Fe4Al3(0 0 1) [I4/mmm, #139], 9.8 Å film / LDA / work function Φ 3.77 eV
YAuIn(10-10) [P-62m, #189], 19.8 Å film / r2SCAN / work function Φ 3.53 eV
BaCaZn(1 1 0) [I4mm, #107], 13.6 Å film / LDA / work function Φ 1.62 eV
NiCu(10-11) [R-3m, #166], 8.5 Å film / LDA / work function Φ 4.90 eV
Ba5CaMg4(1 0 1) [P4/mmm, #123], 4.2 Å film / BEEF-vdW / work function Φ 2.74 eV
Sc2SbTe(11-20) [R3m, #160], 4.0 Å film / MS0 / work function Φ 3.97 eV
RuCoNi2(11-20) [P-6m2, #187], 7.6 Å film / PBEsol / work function Φ 4.64 eV
CaLaIrCu(1 1 0) [Amm2, #38], 8.6 Å film / HSE06 / work function Φ 3.03 eV
Ti4TaRu(0 1 0) [C2/m, #12], 11.1 Å film / r2SCAN / work function Φ 4.45 eV
V3B4 [Immm], (010) surface, 4.5 Å film / PBEsol / work function Φ 4.63 eV
Nb3Ni2(1 1 0) [I4/mmm, #139], 6.8 Å film / AM05 / work function Φ 3.94 eV
PdZrWSe6 [Cm, #8], sheet, 2 layers / rVV10 (remark: doubtful) / work function Φ 5.54 eV